compound  case  theory  remark  result
non-crystalline HfO₂ with 6.7 surface OH groups per square nanometer  reaction [C4H9S]* + ZnEt2 → Et* + [C4H9S]ZnEt (ZnEt2 = diethylzinc) at a full inhibitor layer of butanethiol (bound by BuSH + OH* → C4H9S* + H2O; 3.3 per nm²), less one molecule per cell,, 1.19 nm² cell  r2SCAN+rVV10  one patch of a glass that a learned potential made  length of the reacting Zn–S bond in the transition-state structure 2.34 Å; length of the reacting C–Hf bond in the transition-state structure 2.43 Å; length of the reacting Zn–C bond in the transition-state structure 2.20 Å; length of the reacting S–Hf bond in the transition-state structure 3.61 Å
TiN(111) ending in a complete oxygen layer at the would-be nitrogen sites, with every third O atom bonded to H  reaction Ru(PhEt)(Et-chd) → Ru(PhEt)* + Et-chd (with further changes of bonds; Ru(PhEt)(Et-chd) = (1-ethyl-1,4-cyclohexadiene)(ethylbenzene)ruthenium), 0.93 nm² cell  optB88-vdW//r2SCAN+rVV10  r2SCAN+rVV10 missed its lab check on barriers; crowded by its periodic images; from a constrained structure, not a true saddle  ΔE‡ (from the adsorbed state) 1.30 eV
bare Cu(111) surface  bis(ethylcyclopentadienyl)ruthenium adsorbed on a full inhibitor layer of 1-hexene (bound by BuCHCH2 → C6H11* + ½ H2; 2.7 per nm²), less one molecule per cell,, 1.48 nm² cell  transition-state theory on rev-vdW-DF2//r2SCAN+rVV10  not checked against measurements; the inhibitors move aside, over an unknown barrier; with estimated vibrations  Arrhenius activation energy Ea,des for desorption of the intact molecule, T = 250 °C 0.92 eV; log10[k_des,mol (s⁻¹)] at 150 °C 7.2; log10[k_des,mol (s⁻¹)] at 250 °C 9.3; log10[k_des,mol (s⁻¹)] at 350 °C 10.7
bare W(110)  reaction MoCp2H2 → C10H11Mo* + H* (by C-H scission; MoCp2H2 = bis(cyclopentadienyl)dihydridomolybdenum) at a full inhibitor layer of aniline (bound by aniline → C6H6N* + ½ H2; 2.7 per nm²), 1.48 nm² cell, gas at 10 Pa  transition-state theory on optB88-vdW//r2SCAN+rVV10  not checked against measurements; an unconfirmed saddle; assumes that the H is carried off; the inhibitors move aside, over an unknown barrier; with estimated vibrations  log10(net TOF / s⁻¹) at 150 °C, without competing reactions -5.8; log10(net TOF / s⁻¹) at 250 °C, without competing reactions -4.9; log10(net TOF / s⁻¹) at 350 °C, without competing reactions -4.2
bare Ru(0001) surface  reaction C4H11O3Si* + H2O → Si(nBu)(OH)3 + OH* at a full inhibitor layer of butyltrihydroxysilane (bound by Si(nBu)(OH)3 → SiC4H11O3* + ½ H2; 5.1 per nm²), 1.57 nm² cell, gas at 10 Pa  transition-state theory on optB88-vdW//r2SCAN+rVV10  r2SCAN+rVV10 missed its lab check on layers' densities and losses; a lower path may exist; an upper limit  log10 of the fraction of impinging molecules that react at 250 °C -9.6
non-crystalline SiO₂ with 4.1 surface OH groups per square nanometer  reaction O-H* + NiCp2 → O-Ni(C5H5)* + CpH (NiCp2 = bis(cyclopentadienyl)nickel) at a full inhibitor layer of (dimethylamino)trimethylsilane (bound by SiMe3(NMe2) + H* → SiC3H9* + C2H7N; 2.8 per nm²), less one molecule per cell,, 1.45 nm² cell, gas at 10 Pa  transition-state theory on HSE06-D3(BJ)//r2SCAN+rVV10  not checked against measurements; one patch of a glass that a learned potential made; the slab has a lower form; with estimated vibrations  Arrhenius activation energy of the reaction from the adsorbed state at 250 °C 1.33 eV; lg(k/s⁻¹) for the reaction starting from the adsorbed state, 250 °C -1.0; lg(k_rev/s⁻¹), T = 250 °C 8.7; log10 of the fraction of impinging molecules that react at 250 °C -11.0